Simulation summary

manganese monophosphide, (100) surface slab, with a thickness of about 8 Å by DFT (PBE) → DOS within ~0.2 eV of E_F 0.992 states/eV per atom
Ta6Mo [C2/m], (001) surface, 14.5 Å film by DFT (r2SCAN) → DOS within ~0.2 eV of E_F 0.998 states/eV per atom
1T-titanium(IV) selenide, ultrathin sheet, layer count 1 by DFT-LDA → DOS within ~0.2 eV of E_F 0.303 states/eV per atom
Al₄MoRu [Cmmm, #65], (100) surface plane, 4.5-Å-thick slab by DFT (PBE) → DOS within ~0.2 eV of E_F 0.924 states/eV per atom
LuTaS2Se2 [Pm] by DFT (PBE) → DOS within ~0.2 eV of E_F 0.131 states/eV per atom
MoReS₄ [Pm, #6], ultrathin sheet, 3-layer-thick film by r2SCAN+SOC → DOS within ~0.2 eV of E_F 0.452 states/eV per atom
hcp metallic silver, (0001) surface plane, 11.7-Å-thick slab by SCC-DFTB (tight binding) → DOS within ~0.2 eV of E_F 0.364 states/eV per atom
CuIn₂IrSn₂ [R3̄m, #166], (112̄0) surface plane, 9.0-Å-thick slab by DFT-LDA (remark: doubtful) → DOS within ~0.2 eV of E_F 0.468 states/eV per atom
ZrAlC2 [P4/mmm] by DFT-LDA → DOS within ~0.2 eV of E_F 0.568 states/eV per atom, mean Fermi speed 4.645 10⁵ m/s
MoSi₆W₂ [Immm, #71] by DFT (r2SCAN) (remark: doubtful) → DOS within ~0.2 eV of E_F 0.072 states/eV per atom
CuInNi [P3m1, #156], (112̄0) surface plane, 8.4-Å-thick slab by DFT (PBE) → DOS within ~0.2 eV of E_F 0.534 states/eV per atom
D023 zirconium trialuminide [I4/mmm, #139] by DFT (PBE) → DOS within ~0.2 eV of E_F 0.266 states/eV per atom
CoCuGeSi [Pmc21] by DFT (PBEsol) → DOS within ~0.2 eV of E_F 0.316 states/eV per atom
NbW [Cmmm], (010) surface, 6.7 Å film by DFT-LDA → DOS within ~0.2 eV of E_F 0.986 states/eV per atom
FeRu [Pm3̄m, #221] by DFT (PBE) → DOS within ~0.2 eV of E_F 1.423 states/eV per atom, mean Fermi speed 3.600 10⁵ m/s, spin polarization around the Fermi energy -11.18 %, max. atomic spin moment m_s 2.492 μ_B
PbScY [I4/mmm, #139], (100) surface plane, 6.7-Å-thick slab by rev-vdW-DF2 → DOS within ~0.2 eV of E_F 1.548 states/eV per atom